## AlGaTe3 (space group P21/m)
HSE06+D3(BJ) results
calculated smallest direct gap: 1.125 eV

## rhombohedral Al₄C₃ (space group R3̄m)
CAM-B3LYP results
calculated smallest direct gap: 6.210 eV

## Cu2HgSiSe2Te2 (space group C2)
GW (G0W0 from r2SCAN) results
calculated smallest direct gap: 0.414 eV

## monoclinic Hf₂PtSe₃STe₂ (space group Cm)
M05 results
calculated smallest direct gap: 1.681 eV